First-principles data

PtPd2Ni5Si8 in Pm was studied in PET-OMat-S (machine-learned potential), where its enthalpy of formation equals -0.49 eV per atom.
LaCo3Si2 in P6/mmm, No. 191 was studied in WC, where its enthalpy of formation equals -0.63 eV per atom.
Within DFT (PBEsol), CaCu5-type LaCu5 in P6/mmm is found to have an enthalpy of formation of -0.14 eV per atom. When it is measured, the formation enthalpy is -75.7 kJ/mol (298 K).
Within DFT-LDA, PbHgTe2 in P3m1, No. 156 is found to have an enthalpy of formation of -0.08 eV per atom.
Mo3Si3C5 in Cm, No. 8 was studied in DFT (PBEsol), where its enthalpy of formation equals 0.34 eV per atom.
Ba2VCrO5 in Cc, No. 9 was studied in PBE+U, where its enthalpy of formation equals -2.65 eV per atom.
Within PW91, a two-dimensional crystal of Ge2Se3S (remark: doubtful: it includes the strain energy of another functional's geometry) is found to have an enthalpy of formation of -0.13 eV per atom.
LuRh2As2 in P4/nmm was studied in MACE-MPA-0 (machine-learned potential) (remark: doubtful: it relaxed to a cell whose proportions differ from the given one's by over 8%), where its enthalpy of formation equals -0.79 eV per atom.
Cr3Si (trichromium silicide) in Pm-3n, No. 223 was studied in LAK (remark: doubtful: it includes the strain energy of another functional's geometry), where its enthalpy of formation equals 0.14 eV per atom. Measurements on Cr3Si (Pm-3n) find a formation enthalpy of -30 kcal/mol (298 K).
MgHfO3 in R32 was studied in r2SCAN meta-GGA (remark: doubtful: it includes the strain energy of another functional's geometry), where its enthalpy of formation equals -3.51 eV per atom.
Within SevenNet-l3i5 (machine-learned potential), Cu2NbN2Br in P-6m2, No. 187 is found to have an enthalpy of formation of -0.03 eV per atom.
Within DFT (PBE), TiVS4 in P-3m1, No. 164 (remark: doubtful: it includes the strain energy of another functional's geometry) is found to have an enthalpy of formation of -1.03 eV per atom.
Hf6CN5 in C2/m, No. 12 was studied in r2SCAN meta-GGA, where its enthalpy of formation equals -1.89 eV per atom.
Within DFT (PBEsol), Pb2HfZrO6 in P4/mmm is found to have an enthalpy of formation of -2.51 eV per atom.
Within DFT (PBEsol), Ti3CN2 in P-3m1, No. 164 (remark: doubtful: it includes the strain energy of another functional's geometry) is found to have an enthalpy of formation of -1.59 eV per atom.
Within SevenNet-0 (machine-learned potential), TiWS3Se in P3m1, No. 156 (remark: doubtful: it includes the strain energy of another functional's geometry) is found to have an enthalpy of formation of -0.96 eV per atom.